We ran DFT (PBE) on In₃Al₂As₄Sb (R3m) and found that its length of lattice vector a is 4.303 Å, its c-axis length is 53.06 Å, its volumetric mass density is 4.800 g/cm^3, its average nearest-neighbour interatomic distance is 2.602 Å and its minimum interatomic distance is 2.476 Å.

We ran PET-OMat-S (machine-learned potential) on a (010)-oriented TiTaAl₄ surface (Amm2) (slab thickness = 3.9 Å) and found that its E_surf is 1.75 J m⁻².

We ran DFT (PBEsol) on a (010)-oriented ordered Ge₀.₅Si₀.₅O₂ surface (Cc) (slab thickness = 8.9 Å) and found that its calculated electronic band gap is 1.26 eV.

When ZrTa₃Si₂Ge₂ (Fmmm) is calculated with DFT (PBE), the volumetric mass density is 10.21 g/cm^3, the average nearest-neighbour interatomic distance is 2.654 Å, the length of lattice vector a is 7.305 Å, the lattice parameter b is 7.704 Å, the c-axis length is 9.654 Å and the average nearest-neighbor distance around Zr (CN = 4) is 2.654 Å.

We ran DFT (PBEsol) on a (112̄0)-oriented Cd₂Mn₃Te₅ surface (R3m) (slab thickness = 9.0 Å) (remark: not the ground state) and found that its ionization energy is 4.56 eV.

When a sheet of NbMoSe4 (Cm) (2 layers) is calculated with r2SCAN+D3(BJ)-ATM, the calculated electronic band gap is 0.00 eV.

When Si on the Ga site (SiGa) in alpha-Ga₂O₃ (R3̄c) (1/16 substitution) is calculated with DFT (PBE), the ΔE_sub is -0.29 eV.

When a 2D sheet of B₃P₂N (Cmcm) (layer count 2) is calculated with DFT (LDA), the cleaving energy is 0.20 J m⁻².

When a (112̄0)-oriented AgCuAl₂ surface (R3m) (slab thickness = 4.3 Å) is calculated with vdW-DF, the density of states within about 0.2 eV of the Fermi energy is 0.389 states/eV per atom.

We ran DFT (PBEsol) on a (112̄0)-oriented Al₂CS surface (R3m) (slab thickness = 3.4 Å) and found that its average nearest-neighbour interatomic distance is 1.919 Å, its height difference between the highest and lowest nuclei in the film is 2.310 Å and its minimum interatomic distance is 1.736 Å.

When the (001) surface of CaMgH4 (P21/m) (12.0 Å film) is calculated with HSE06@PBE, the calculated electronic band gap is 3.86 eV.

When LaMg₄ (Fmmm) is calculated with DFT (PBEsol), the length of lattice vector a is 6.267 Å, the lattice parameter b is 6.297 Å, the c-axis length is 13.65 Å, the volumetric mass density is 2.911 g/cm^3, the average nearest-neighbour interatomic distance is 3.019 Å and the average nearest-neighbor distance around Mg (CN = 5) is 2.984 Å.